Simulation summary

Crystal; Theory; Remark; E_seg relative to the most stable bulk Ru site (negative = bound) [eV]
Mo diffusion along the Σ7 (21-30)[0001] symmetric tilt grain boundary in hcp Ru; r²SCAN; this method missed its lab check; -0.41